Sc3VO6 in R-3 / r²SCAN+U shifted to the HSE06 gap / refractive index at long wavelengths: 2.01 / electronic permittivity: 4.06 / refractive index at 589 nm: 2.06 / birefringence at long wavelengths: 0.013 / birefringence at 589 nm: 0.012 / Abbe number: 32
triclinic ferrous titanate in P1, No. 1 / r²SCAN+U shifted to the HSE06 gap / refractive index at long wavelengths: 2.32 / electronic permittivity: 5.37 / refractive index at 589 nm: 2.47 / birefringence at long wavelengths: 0.142 / birefringence at 589 nm: 0.156 / onset of direct absorption at 1 per μm: 2.57 eV; vs observed: FeTiO3 (ilmenite, R-3): refractive index 2.7 (at 589 nm, in the basal plane)
2H-chromium diselenide / r²SCAN+rVV10 shifted to the HSE06 gap / refractive index at long wavelengths: 4.70 / electronic permittivity: 22.1 / refractive index at 589 nm: 3.97 / birefringence at long wavelengths: 2.127 / birefringence at 589 nm: 0.613 / onset of direct absorption at 1 per μm: 0.71 eV
tetragonal Li$_2$AgZrF$_8$ in I$\bar{4}$, No. 82 / r²SCAN shifted to the HSE06 gap / refractive index at long wavelengths: 1.63 / electronic permittivity: 2.66 / refractive index at 589 nm: 1.70 / birefringence at long wavelengths: 0.026 / birefringence at 589 nm: 0.024 / onset of direct absorption at 1 per μm: 2.70 eV
monoclinic Rb$_2$TeBr$_4$F$_2$ in C2/m, No. 12 / r²SCAN+rVV10 shifted to the HSE06 gap / refractive index at long wavelengths: 2.04 / electronic permittivity: 4.16 / refractive index at 589 nm: 2.20 / birefringence at long wavelengths: 0.503 / birefringence at 589 nm: 0.710 / Abbe number: 7.3
α-Ca(BH4)2 in Fddd / r²SCAN shifted to the HSE06 gap / refractive index at long wavelengths: 1.62 / electronic permittivity: 2.61 / refractive index at 589 nm: 1.64 / birefringence at long wavelengths: 0.023 / birefringence at 589 nm: 0.026 / Abbe number: 43
orthorhombic TlGeS$_2$ in Pnma, No. 62 / r²SCAN+rVV10 shifted to the HSE06 gap / refractive index at long wavelengths: 2.71 / electronic permittivity: 7.35 / refractive index at 589 nm: 3.01 / birefringence at long wavelengths: 0.132 / birefringence at 589 nm: 0.252 / onset of direct absorption at 1 per μm: 2.38 eV
trigonal ZnGaAlF$_6$ in P312, No. 149 / r²SCAN shifted to the HSE06 gap / refractive index at long wavelengths: 1.54 / electronic permittivity: 2.36 / refractive index at 589 nm: 1.56 / birefringence at long wavelengths: 0.007 / birefringence at 589 nm: 0.009 / Abbe number: 35